Simulation summary

Q: What does DFT-PBEsol give for GaN?
A: The lowest q = 0 optical phonon frequency ν_opt (minus sign if imaginary) is 137.9 cm^-1, the mean electronic dielectric constant ε∞ is 5.832 and the zero-frequency electronic refractive index (directional average) is 2.415.
Experimentally, it has an electronic permittivity of 5.35 (hexagonal, 298 K) and a refractive index of 2.35 (wurtzite, at 1000 nm).